Formula, Symmetry, Functional, Result
Cu2Mg2Pd, No. 166, r²SCAN, real part ε_1 of the complex permittivity for 633 nm light -11; imaginary permittivity ε″ at 633 nm 6.3
gamma-HZr, No. 131, r²SCAN, color coordinate L* 74; redness (a*) 2; CIELAB yellow-blue coordinate b* 0.00; chroma C* 2
Sr2La6Cu7FeO20, Pm, r²SCAN+U, nearest-neighbour bond length d(Cu–O) 1.88 Å; nearest-neighbour bond length d(Fe–O) 1.94 Å; nearest-neighbour bond length d(La–O) 2.47 Å; nearest-neighbour bond length d(Sr–O) 2.57 Å
O3Sn2, No. 12, r²SCAN+rVV10, CB effective mass m_n* within the layers 0.38 m₀; n-type DOS effective mass 0.58 m₀; N_c at 300 K 1.1e+19 cm^-3; E_CB2 − E_CB1 0.88 eV; effective hole mass 1.0 m₀; hole effective mass parallel to the layers 0.93 m₀
C16H14BrNO2S2, No. 2, r²SCAN+rVV10 shifted to the HSE06 gap, refractive index at 589 nm at 50° to the c axis 1.77; refractive index at 589 nm in a direction 33° from the b axis 1.96; real part of the refractive index at 589 nm with the electric field 36° off the a axis 2.06
Li2NpO6Tl, No. 146, HSE, theoretical band gap 2.37 eV
C12H16CoN6O2S2, P-1, r²SCAN+rVV10, electric field gradient V_zz at Co -13.9 ×10²¹ V/m²; Co quadrupolar asymmetry parameter η_Q 0.63; absolute value of the nuclear quadrupole coupling constant of cobalt 142 MHz; highest Co NQR frequency 29.1 MHz; electric field gradient V_zz at O -14.1 ×10²¹ V/m²; O quadrupolar asymmetry parameter η_Q 0.63
CoNpO6Rb2, No. 139, r²SCAN+U, magnitude of m_s(Co) with SOC 1.76 μ_B
In3Ni2Zr3, No. 189, r²SCAN, cell volume per atom 19.1 Å³/atom
TlSrNbS4, P21/m, r²SCAN+rVV10, electron effective mass along the b axis 0.66 m₀; electron mass 18° off the [10−1] direction 1.1 m₀; electron mass 6° off the [101] direction 4.1 m₀
CaIn2Pd, No. 63, r²SCAN, interband contribution to ε_2 at 3 eV 12; interband contribution to ε_2 at 5 eV 4.4
Al2Mg2SSe4, No. 164, r²SCAN+rVV10, rigidity modulus 22.6 GPa; Young's modulus 57.2 GPa; Poisson ratio (ν) 0.27; volumetric mass density 3.70 g/cc; hydrostatic bulk modulus 38.0 GPa; A^U 1.5